When CdMnTe2 in P-4m2 is calculated with PBEsol+U, the net spin moment is 1.25 μB/atom.
When FeSe3Ta in P2_1/m is calculated with r2SCAN+D3(BJ) (remark: not the ground state), the net spin moment is 0.58 μB/atom.
We ran M06-SX on BaMnSn in P4/nmm and found that its net spin moment is 0.00 μB/atom.
When TiAg2Au in Fmmm is calculated with HSE06, the net spin moment is 0.44 μB/atom.